First-principles data

VGe2 [P6_222] by AM05 -> formation energy -0.26 eV per atom
SrH4O2BrCl [Cm] by HSE06 (remark: doubtful: it relaxed to a cell whose proportions differ from the given one's by over 8%) -> formation energy -1.56 eV per atom
Ti3Ru5 [P-6m2] by r2SCAN -> formation energy -0.13 eV per atom
Ti2Nb2C3N [Cmmm] by PBEsol -> formation energy -1.00 eV per atom
PdAuCu [I4mm] by HSE06 (remark: doubtful: it includes the strain energy of another functional's geometry) -> formation energy -0.17 eV per atom
Ca3FeNb2O9 [P-3m1] by PBEsol -> formation energy -2.65 eV per atom
HfZr3SSe7 [P3m1] by rVV10 -> formation energy -1.35 eV per atom
Sn2Si3 [C2/m] by r2SCAN -> formation energy 0.12 eV per atom
Ba2Ca4P2SbAs [I4mm] by LAK (remark: doubtful: it includes the strain energy of another functional's geometry) -> formation energy -1.16 eV per atom
Mn2FePb [F-43m] by RPA@PBEsol (remark: not the ground state; doubtful: it includes the strain energy of another functional's geometry) -> formation energy 0.35 eV per atom
Sc2GeS4 [C2/m] by PBEsol -> formation energy -1.45 eV per atom
TiWGeSi3 [C2] by HSE06 (remark: doubtful: it includes the strain energy of another functional's geometry) -> formation energy -0.35 eV per atom
BaCd2PtSi [I4mm] by HSE06 -> formation energy -0.52 eV per atom
InGa2BP3Sb [Amm2] by PET-OMat-S (machine-learned potential) -> formation energy -0.14 eV per atom
LiInZrSe3 [P2_1/m] by PBEsol -> formation energy -1.02 eV per atom
CsZnAs [P-6m2] by r2SCAN -> formation energy -0.57 eV per atom
V4Ni [C2/m] by PBEsol -> formation energy -0.07 eV per atom
Zn2GaBiO6 [R3] by LDA (remark: doubtful: it includes the strain energy of another functional's geometry) -> formation energy -1.70 eV per atom
MgHfN2 [I4_1/amd] by LDA -> formation energy -1.85 eV per atom
La3C2 [P-3m1] by r2SCAN+SOC -> formation energy -0.24 eV per atom
In2SeS5 [P1] by rVV10 -> formation energy -0.36 eV per atom
Cs2LaBiSe4 [P2/m] by PBEsol -> formation energy -1.29 eV per atom
Ir2PtCuAl4 [C222] by vdW-DF3-opt1 -> formation energy -0.79 eV per atom
In5Al3P8 [Cm] by LDA (remark: doubtful: it includes the strain energy of another functional's geometry) -> formation energy -0.35 eV per atom
AlSBr [P3m1] by LDA (remark: doubtful: it includes the strain energy of another functional's geometry) -> formation energy -1.31 eV per atom
Mg4GeSe5 [I4/m] by MS2 (remark: doubtful: it includes the strain energy of another functional's geometry) -> formation energy -1.11 eV per atom
BaAl2O4 [C2] by MACE-MPA-0 (machine-learned potential) -> formation energy -3.20 eV per atom [experiment: BaAl2O4 (P63): formation enthalpy = -557.88 kcal/mol (298 K)]
Pd3AuZn4 [P4/mmm] by HSE06 (remark: doubtful: it includes the strain energy of another functional's geometry) -> formation energy -0.60 eV per atom
Ti3RuAl2N2 [P3m1] by PBEsol -> formation energy -0.93 eV per atom
WTi3C4 [Pmm2] by r2SCAN -> formation energy -0.24 eV per atom
AgK2Rb2F5 [C2/m] by rMS-RPBEl (remark: doubtful: it includes the strain energy of another functional's geometry) -> formation energy -2.13 eV per atom
CsRbS2 [Imm2] by PBEsol -> formation energy -0.96 eV per atom